Crystal; Symmetry; Case; Functional; Remark; A_iso(²⁹Si) [MHz]; ²⁹Si anisotropic hyperfine parameter b (with A∥ = a + 2b) [MHz]
α-quartz SiO2; P3221; Se on O's site, charge -1, spin 1/2, about C1 symmetry, nucleus: Si with 3 O at 1.67 to 1.69 Å and 1 Se at 2.43 Å, with the most spin; r2SCAN on HSE06 geometries; "this charge is never the stable one; the isotropic part lacks core polarization"; -1054; -38.5
Si; -; interstitial Mn atom (Mnᵢ), charge +1, spin 2, about C3v symmetry, nucleus: Si with 4 Si at 2.35 to 2.43 Å and 1 Mn at 2.78 Å, 2.78 Å from the atom with the most spin, mean of 3 alike; DD-PBE0 on HSE06 geometries; the isotropic part lacks core polarization; -2.58; -0.39
beta-Si3N4; P63/m; Sb on N's site, charge +1, spin 1/2, on the N site with 3 Si at a mean 1.74 Å, about Cs symmetry, nucleus: Si with 4 N at 1.72 to 1.74 Å, 4.17 Å from the atom with the most spin, mean of 2 alike; DD-PBE0 on HSE06 geometries; "this charge is never the stable one; the isotropic part lacks core polarization"; -9.49; -0.99
4H-SiC; P63mc; F on C's site next to N on C's site, 4H polytype, charge +1, spin 1/2, on the hexagonal site of C and the quasi-cubic site of C, about C1 symmetry, nucleus: Si with 3 C at 1.87 to 1.98 Å, 3.21 Å from the atom with the most spin; r2SCAN on HSE06 geometries; "this charge is never the stable one; rough, as it's sensitive to the k-mesh; the isotropic part lacks core polarization"; -126; -11.1